Calculated properties

Q: What does the Bethe-Salpeter equation (on r2SCAN's bands) give for cesium dititanate (Cs₂Ti₂O₅) (C2/m)?
A: The total oscillator strength of the first bright excitonic transition is 0.14 per nm³, the E(S1) − E(T1) is 40.4 meV, the lowest bright exciton oscillator strength for optimally polarised light is 0.4 per nm³, the S1 exciton binding energy (BSE) is 1.443 eV, the energy of the first bright exciton relative to the lowest singlet exciton is 0.000 meV and the splitting between the lowest singlet and the first non-dark singlet is 0.000 meV.

Measurements on BN (P63/mmc) find an exciton binding energy of 149 meV, or 0.149 eV (hBN, single crystal, optical absorption and cathodoluminescence).
Task: estimate the the Bethe-Salpeter equation (on r2SCAN's bands) result for hexagonal boron nitride.
Answer: total oscillator strength of the first bright excitonic transition 25.63 per nm³, E(S1) − E(T1) 117.7 meV, S1 exciton binding energy (BSE) 0.956 eV and energy of the first bright exciton relative to the lowest singlet exciton 83 meV

Q: What does the Bethe-Salpeter equation (on r2SCAN's bands) give for K2(NH3)H2 (Cm)?
A: The total oscillator strength of the first bright excitonic transition is 2.08 per nm³, the E(S1) − E(T1) is 665.8 meV, the lowest bright exciton oscillator strength for optimally polarised light is 6.2 per nm³, the S1 exciton binding energy (BSE) is 1.422 eV, the energy of the first bright exciton relative to the lowest singlet exciton is 0.000 meV and the splitting between the lowest singlet and the first non-dark singlet is 0.000 meV.

Q: What does the Bethe-Salpeter equation (on r2SCAN's bands) give for hexagonal yttrium oxysulfide (P3̄m1)?
A: The total oscillator strength of the first bright excitonic transition is 0.19 per nm³, the lowest bright exciton oscillator strength for optimally polarised light is 0.3 per nm³, the S1 exciton binding energy (BSE) is 0.326 eV and the energy difference ΔE between the lowest bright exciton and the lowest singlet state is 0.000 meV.

Task: estimate the the Bethe-Salpeter equation (on r2SCAN's bands) result for Ti₂K₆O₇ (P2₁/c).
Answer: total oscillator strength of the first bright excitonic transition 0.17 per nm³, E(S1) − E(T1) 142.2 meV, lowest bright exciton oscillator strength for optimally polarised light 0.5 per nm³, S1 exciton binding energy (BSE) 1.723 eV, energy of the first bright exciton relative to the lowest singlet exciton 385 meV and splitting between the lowest singlet and the first non-dark singlet 2 meV

Task: estimate the the Bethe-Salpeter equation (on r2SCAN's bands) result for SrHSeBr (C2/m).
Answer: total oscillator strength of the first bright excitonic transition 0.11 per nm³, E(S1) − E(T1) 333.0 meV, lowest bright exciton oscillator strength for optimally polarised light 0.3 per nm³, S1 exciton binding energy (BSE) 1.220 eV and energy of the first bright exciton relative to the lowest singlet exciton 413 meV

Task: estimate the the Bethe-Salpeter equation (on r2SCAN's bands) result for MgNa₂SiS₄ (C2).
Answer: total oscillator strength of the first bright excitonic transition 0.21 per nm³, E(S1) − E(T1) 378.6 meV, lowest bright exciton oscillator strength for optimally polarised light 0.6 per nm³, S1 exciton binding energy (BSE) 0.862 eV and energy of the first bright exciton relative to the lowest singlet exciton 0.000 meV

Task: estimate the the Bethe-Salpeter equation (on r2SCAN's bands) result for CdTlBrF₂ (P4mm).
Answer: total oscillator strength of the first bright excitonic transition 3.02 per nm³, E(S1) − E(T1) 165.2 meV, S1 exciton binding energy (BSE) 0.853 eV and energy of the first bright exciton relative to the lowest singlet exciton 0.000 meV

Q: What does the Bethe-Salpeter equation (on r2SCAN's bands) give for monoclinic cesium tin chloride?
A: The total oscillator strength of the first bright excitonic transition is 2.73 per nm³, the E(S1) − E(T1) is 452.8 meV, the lowest bright exciton oscillator strength for optimally polarised light is 8.2 per nm³, the S1 exciton binding energy (BSE) is 0.688 eV, the energy of the first bright exciton relative to the lowest singlet exciton is 0.000 meV and the splitting between the lowest singlet and the first non-dark singlet is 0.000 meV.

Q: What does the Bethe-Salpeter equation (on r2SCAN's bands) give for CeBaNaSbO₆ (F4̄3m)?
A: The total oscillator strength of the first bright excitonic transition is 0.98 per nm³, the E(S1) − E(T1) is 4.7 meV, the S1 exciton binding energy (BSE) is 1.093 eV and the energy of the first bright exciton relative to the lowest singlet exciton is 369 meV.

Task: estimate the the Bethe-Salpeter equation (on r2SCAN's bands) result for CeCs₂Br₆ (P3̄m1).
Answer: total oscillator strength of the first bright excitonic transition 0.12 per nm³, E(S1) − E(T1) 2.3 meV, lowest bright exciton oscillator strength for optimally polarised light 0.2 per nm³, S1 exciton binding energy (BSE) 1.435 eV and energy of the first bright exciton relative to the lowest singlet exciton 291 meV

Q: What does the Bethe-Salpeter equation (on r2SCAN's bands) give for germanium dioxide (GeO₂) (P4₁2₁2)?
A: The total oscillator strength of the first bright excitonic transition is 2.44 per nm³, the E(S1) − E(T1) is 272.7 meV, the S1 exciton binding energy (BSE) is 0.761 eV and the energy of the first bright exciton relative to the lowest singlet exciton is 470 meV.

Q: What does the Bethe-Salpeter equation (on r2SCAN's bands) give for molybdenum oxytetrachloride (MoOCl₄) (P1̄)?
A: The total oscillator strength of the first bright excitonic transition is 0.62 per nm³, the E(S1) − E(T1) is 787.5 meV, the S1 exciton binding energy (BSE) is 1.338 eV and the energy of the first bright exciton relative to the lowest singlet exciton is 309 meV.

Task: estimate the the Bethe-Salpeter equation (on r2SCAN's bands) result for magnesium diselenite (MgSe₂O₅) (Pbcn).
Answer: total oscillator strength of the first bright excitonic transition 1.26 per nm³, E(S1) − E(T1) 369.1 meV, lowest bright exciton oscillator strength for optimally polarised light 3.8 per nm³, S1 exciton binding energy (BSE) 0.842 eV, energy of the first bright exciton relative to the lowest singlet exciton 102 meV and splitting between the lowest singlet and the first non-dark singlet 102 meV

Task: estimate the the Bethe-Salpeter equation (on r2SCAN's bands) result for KPN₂ (I4̄2d).
Answer: total oscillator strength of the first bright excitonic transition 2.08 per nm³, E(S1) − E(T1) 89.4 meV, lowest bright exciton oscillator strength for optimally polarised light 3.1 per nm³, S1 exciton binding energy (BSE) 0.440 eV, energy of the first bright exciton relative to the lowest singlet exciton 0.000 meV and splitting between the lowest singlet and the first non-dark singlet 0.000 meV

Task: estimate the the Bethe-Salpeter equation (on r2SCAN's bands) result for metaarsenous acid (HAsO₂) (Pna2₁).
Answer: total oscillator strength of the first bright excitonic transition 2.83 per nm³, E(S1) − E(T1) 818.7 meV, lowest bright exciton oscillator strength for optimally polarised light 8.5 per nm³, S1 exciton binding energy (BSE) 1.064 eV, energy of the first bright exciton relative to the lowest singlet exciton 0.000 meV and splitting between the lowest singlet and the first non-dark singlet 0.000 meV